Calculated properties

* amorphous mixed oxide of indium, gallium and zinc in the atomic proportions 3:1:2, In atom (bonded to 6 O; 3.77 Å from the defect) at an O vacancy holding one H (charge -1; as H on metal; the missing O was bonded to 1 In and 2 Zn; nearest metals Zn at 1.8 Å, Zn at 2.0 Å, In at 2.1 Å, In at 3.3 Å and Ga at 3.4 Å): LAK on r2SCAN geometries (remark: such values missed their lab check, which had only other elements; a learned potential made the glass; it may ionize in a larger cell; metals trap two of the electrons, and in HSE06 such forms are almost never as stable as charge +1) quadrupole coupling C_Q of ¹¹⁵In 222 MHz
* bond-breaking step MoOF4* → MoF4* + O* on oxygen-precovered molybdenum (110), 10.7 O nm⁻², simulation cell of 1.12 nm² in the surface plane: harmonic transition-state theory on r2SCAN+rVV10//rev-vdW-DF2 (remark: the same calculation in rev-vdW-DF2 missed its lab check on clean surfaces' barriers; the layer has a lower arrangement that the search missed; the layer rearranges into a higher form than its reference, and a lower one may exist; may be too fast, as any rise to the separated fragments isn't counted) log10 of the reaction probability per collision from the gas (300 °C, if the layer doesn't block it) 0.0
* amorphous mixed oxide of indium, gallium and zinc in the atomic proportions 3:1:1, O atom (neighbours Zn at 1.91 Å (which has 4 O), Zn at 1.97 Å (3 O), In at 2.04 Å (4 O); 2.39 Å from the defect) at an O vacancy (charge 0; the missing O was bonded to 2 In and 2 Zn; nearest metals Zn at 1.6 Å, Zn at 1.8 Å, In at 1.8 Å, In at 2.5 Å and Zn at 3.7 Å): r2SCAN with a full core hole (remark: such values missed their lab check; a learned potential made the glass) shift of the onset of the O K-edge absorption (relative to the same atom without the defect) -0.31 eV, shift of the centroid of the O K-edge absorption (relative to the same atom without the defect) 0.09 eV
* wurtzite GaN (P6_3mc), Sn-vacancy pair (SnGa–VGa), most stable configuration of each charge state: r²SCAN (remark: not checked against measurements) relaxation volume (charge 0) 7.9 Å³, slope of the formation energy with tensile biaxial strain in the (001) plane (charge 0) -157 meV/%, slope of the formation energy with tensile strain under uniaxial stress along [100] (charge 0, minimum over orientations) -55 meV/%, slope of the formation energy with tensile strain under uniaxial stress along [100] (charge 0, maximum over orientations) -50 meV/%
* Hf0.5Zr0.5O2/SiO2 on Si(001), Zr atom (bonded to 6 O at 1.95 to 2.52 Å and 1 Si at 3.26 Å; 2.0 Å from the defect's centre; 0.8 Å into the amorphous Hf0.5Zr0.5O2 from the SiO2/Hf0.5Zr0.5O2 interface nearest the channel's lower face) at an O vacancy (charge 0; 0.1 Å into the amorphous Hf0.5Zr0.5O2 from the SiO2/Hf0.5Zr0.5O2 interface nearest the channel's lower face) in a stack: HSE06 (remark: one small model of the interface) intrinsic-atomic-orbital (IAO) charge of Zr (ground state) 1.58 e
* amorphous In-Zn mixed oxide with a molar In-to-Zn ratio of 2:1, In atom (with a share of the trapped electrons; neighbours O at 2.14, 2.19, 2.24 and 2.38 Å; nearest metal Zn at 2.84 Å; 1.81 Å from the defect) at an O vacancy holding one H (charge -1; as H on metal; the missing O was bonded to 2 In and 2 Zn; nearest metals Zn at 1.8 Å, In at 1.8 Å, Zn at 2.3 Å, In at 2.3 Å and Zn at 3.3 Å): LAK ΔSCF on r2SCAN geometries (remark: not checked against measurements; a learned potential made the glass; the structure isn't a minimum in HSE06; it may ionize in a larger cell; metals trap two of the electrons, and in HSE06 such forms are almost never as stable as charge +1; without the cell's charged background, about 0.2 eV higher per unit of positive charge) core-level In 3d binding-energy shift (relative to its element's mean in the defect-free film) -0.57 eV
* the gas-phase ligand exchange AlH(CH3)2 + Al(N(CH3)2)3 → AlH(N(CH3)2)(CH3) + Al(N(CH3)2)2(CH3): PBE0-D3(BJ)//ωB97X-D3(BJ) (remark: not checked against measurements) reaction enthalpy at 298 K -19.9 kJ/mol
* 2H-MoTe2 (P63/mmc), Bi on Mo's site: r2SCAN+rVV10 Bader charge of the Bi atom (defect charge -2) 0.69 e
* SnO2(110) (rutile, fluorinated, F coverage 9.3 nm⁻²), reaction Sn(C2H5)4* → Sn vacancy + Sn(C2H5)4(g) at a top Sn atom (originally bonded to 5 O and 1 F), lateral cell area of 1.29 nm²: HSE06-D3(BJ)//r2SCAN+rVV10 (remark: not checked against measurements; a state may be metastable; sensitive to the slab's thickness) desorption energy of the etch product 1.18 eV
* gas-phase dissociative electron attachment e⁻ + Cr(CO)5(CNMe) → Cr(CO)5 + CNMe⁻ (as loosely held pieces), CNMe: methyl isocyanide: r2SCAN-D4//ωB97X-D3(BJ) (remark: not checked against measurements) thermochemical threshold energy at 0 K 2.17 eV
* Au (Fm-3m), freestanding 1.19 nm thick membrane with (111) surface orientation, made, 5 atomic layers thick, top surface covered by an ordered fluorine overlayer at 6.8 atoms nm⁻², T = 300 K, current ∥ [10-1], from atomic-sphere projections: r²SCAN share of the ballistic conductance (on the adsorbed F) 3.4 %, share of the ballistic conductance (layer 1 from the top) 16.3 %, share of the ballistic conductance (layer 2 from the top) 19.3 %, share of the ballistic conductance (layer 3 from the top) 20.1 %, share of the ballistic conductance (layer 4 from the top) 20.2 %, share of the ballistic conductance (layer 5 from the top) 20.7 %
* GaP (F-43m), recoiling P atom, bonded to 4 Ga, 144-atom cell at 0 K, kicked along [1 0.08 0.09], 55° from pointing at a bonded neighbour, on a line that passes 1.4 Å from the Ga atom 4.3 Å ahead, one trajectory after a recoil of 15.7 eV: r2SCAN molecular dynamics time of the highest potential energy 75.6 fs, distance of the struck atom from its site (at the highest potential energy) 3.29 Å, closest Ga-Ga approach in the cell 2.51 Å, closest Ga-P approach in the cell 1.86 Å, closest P-P approach in the cell 1.88 Å
* silanol-terminated SiO2 (α-cristobalite, (101) face) with 4.9 single ≡Si–OH sites per nm², N atom (in C7H13HfN2; bonded to 2 C and Hf; accepting an H bond from O) of the adsorbed product of the step O-Hf(C5H5)(NMe2)2* + NH3 → O-Hf(C5H5)(NH2)(NMe2)* + HNMe2 (earlier: HfCp(NMe2)3 binds at O-H and loses NMe2 as HNMe2), adsorbate coverage of 0.61 per nm²: r2SCAN ΔSCF on r2SCAN+rVV10 geometries (remark: not checked against measurements; the product may have lower forms) core-level N 1s binding-energy shift (relative to N bonded to 2 C and Hf in gaseous HfCp(NMe2)3, a mean over 3 such atoms) 0.67 eV, initial-state part of the N 1s shift (relative to N bonded to 2 C and Hf in gaseous HfCp(NMe2)3, a mean over 3 such atoms) 1.20 eV, final-state (screening) part of the N 1s shift (relative to N bonded to 2 C and Hf in gaseous HfCp(NMe2)3, a mean over 3 such atoms) -0.53 eV
* cyclo[C(CH3)(SiCl2)CHCHCHCH](ads) → MeCp(ads) + SiCl2(ads) on HfSi(210) with Si termination (b < c < a setting): harmonic transition-state theory on optB88-vdW//rev-vdW-DF2 (remark: the same calculation in rev-vdW-DF2 missed its lab check on barriers) log10 of the forward rate constant in s⁻¹ (200 °C) 10.9, log10 of the forward rate constant in s⁻¹ (300 °C) 11.6, log10 of the forward rate constant in s⁻¹ (400 °C) 12.0, log10 of the backward rate constant in s⁻¹ (300 °C, per site at unit coverages) 4.9
* Ti-N bond-breaking reaction in wet etching of an oxidized titanium nitride surface (modeled as the cluster TiF3-NH2) by aqueous OH⁻, microsolvated by 3 additional H2O, c(etchant) = 1 mol/L, bond hydrolysis: DLPNO-CCSD(T)/CBS//B3LYP-D4 plus ωB97M-V/SMD solvation (remark: this method missed its lab check; the metal has fewer neighbors than in many solids, so may react far more easily than its film; the metal may hold too few waters; ωB97M-V's barriers on metals are below measured ones) Gibbs energy barrier at 25 °C (largest rise from the reactants or any minimum reached first) 34.4 kJ/mol, log10 of the Eyring rate per bond in s⁻¹ (25 °C, 1 mol/L of etchant) 6.8
* NbSi2 (P6_222), Si vacancy diffusion, matrix self-diffusion: optB86b-vdW on r2SCAN geometries (remark: not checked against measurements; activation energies built on it missed their lab check) migration barrier (within the (001) plane) 0.65 eV, upper bound on the migration barrier (in all three dimensions) 0.76 eV